At the PET-OMAD-S (machine-learned potential) level, La2O2Te [No. 139] shows an elastic stiffness coefficient c44 of 16.00 GPa, a VRH Poisson's ratio of 0.281, a longitudinal sound velocity vl (polycrystalline) of 4.044 km/s, a polycrystalline shear wave velocity of 2.231 km/s and a ΘD (elastic) of 267.3 K.
According to SevenNet-l3i5 (machine-learned potential), NdPdGa6 [No. 123] has an elastic stiffness coefficient c44 of 9.76 GPa, a VRH Poisson's ratio of 0.435, a longitudinal sound velocity vl (polycrystalline) of 3.522 km/s, a polycrystalline shear wave velocity of 1.198 km/s and a ΘD (elastic) of 151.1 K.
According to SevenNet-l3i5 (machine-learned potential), YScAu [No. 107] has an elastic stiffness coefficient c44 of 22.11 GPa, a VRH Poisson's ratio of 0.343, a longitudinal sound velocity vl (polycrystalline) of 3.187 km/s, a polycrystalline shear wave velocity of 1.559 km/s and a ΘD (elastic) of 180.2 K.
According to DFT-HSE06, FeCo2Pb [No. 225] has an elastic stiffness coefficient c44 of 66.03 GPa, a maximum atom-resolved spin moment of 3.368 Bohr magnetons, a VRH Poisson's ratio of 0.248, a longitudinal sound velocity vl (polycrystalline) of 3.903 km/s, a polycrystalline shear wave velocity of 2.259 km/s and a ΘD (elastic) of 306.7 K.
At the PET-OMat-S (machine-learned potential) level, Ni3InSnSe2 [No. 166] shows an elastic stiffness coefficient c44 of 40.85 GPa, a VRH Poisson's ratio of 0.305, a longitudinal sound velocity vl (polycrystalline) of 4.028 km/s, a polycrystalline shear wave velocity of 2.132 km/s and a ΘD (elastic) of 273.4 K.
At the DFT (LDA) level, IrCd2 [No. 225] shows an elastic stiffness coefficient c44 of 24.46 GPa, a VRH Poisson's ratio of 0.409, a longitudinal sound velocity vl (polycrystalline) of 3.702 km/s, a polycrystalline shear wave velocity of 1.455 km/s and a ΘD (elastic) of 181.4 K.
According to DFT-PBEsol, HfRu2Ge [No. 123] has an elastic stiffness coefficient c44 of 101.5 GPa, a VRH Poisson's ratio of 0.313, a longitudinal sound velocity vl (polycrystalline) of 5.348 km/s, a polycrystalline shear wave velocity of 2.788 km/s and a ΘD (elastic) of 378.4 K.
At the rVV10 level, ordered MoS0.75Se0.75Te0.5 [No. 156] shows an elastic stiffness coefficient c44 of 13.58 GPa and a VRH Poisson's ratio of 0.232.
At the PET-OMat-S (machine-learned potential) level, Ta2V2WMn [P4mm] shows an elastic stiffness coefficient c44 of 56.80 GPa, a VRH Poisson's ratio of 0.357, a longitudinal sound velocity vl (polycrystalline) of 4.798 km/s, a polycrystalline shear wave velocity of 2.259 km/s and a ΘD (elastic) of 306.8 K.
At the PET-MAD-S 1.6 (machine-learned potential) level, MgLiAgTiSe4 [No. 82] shows an elastic stiffness coefficient c44 of 14.28 GPa, a Γ-point frequency of the computational cell's topmost phonon branch of 325.6 1/cm, a mixing enthalpy with respect to I-4 MgAg2TiSe4 and I-4 MgLi2TiSe4 of -1.359 meV/atom, a VRH Poisson's ratio of 0.377, a longitudinal sound velocity vl (polycrystalline) of 3.613 km/s and a polycrystalline shear wave velocity of 1.605 km/s.
At the DFT-PBEsol level, RbLiO [No. 129] shows an elastic stiffness coefficient c44 of 3.41 GPa and a VRH Poisson's ratio of 0.127.
At the DFT-PBEsol level, CsCdYF6 [No. 149] shows an elastic stiffness coefficient c44 of 9.01 GPa, a VRH Poisson's ratio of 0.337, a longitudinal sound velocity vl (polycrystalline) of 3.058 km/s, a polycrystalline shear wave velocity of 1.517 km/s and a ΘD (elastic) of 182.1 K.
At the PET-OMAD-S (machine-learned potential) level, BaAu2Al3 [No. 191] shows an elastic stiffness coefficient c44 of 38.49 GPa, a VRH Poisson's ratio of 0.295, a longitudinal sound velocity vl (polycrystalline) of 3.872 km/s, a polycrystalline shear wave velocity of 2.089 km/s and a ΘD (elastic) of 253.2 K.
At the Stillinger-Weber (force field) level, ordered Cd0.5Zn0.5S0.75Te0.25 [No. 160] shows an elastic stiffness coefficient c44 of 26.21 GPa, a VRH Poisson's ratio of 0.327, a longitudinal sound velocity vl (polycrystalline) of 5.068 km/s, a polycrystalline shear wave velocity of 2.568 km/s and a ΘD (elastic) of 296.9 K.
At the PET-OMat-S (machine-learned potential) level, CaCo2BP [I4mm] shows an elastic stiffness coefficient c44 of 59.74 GPa, a VRH Poisson's ratio of 0.212, a longitudinal sound velocity vl (polycrystalline) of 6.122 km/s, a polycrystalline shear wave velocity of 3.700 km/s and a ΘD (elastic) of 509.6 K.
According to DFT (LDA), RhPtSi [No. 216] has an elastic stiffness coefficient c44 of 59.77 GPa, a VRH Poisson's ratio of 0.340, a longitudinal sound velocity vl (polycrystalline) of 5.423 km/s, a polycrystalline shear wave velocity of 2.667 km/s and a ΘD (elastic) of 366.9 K.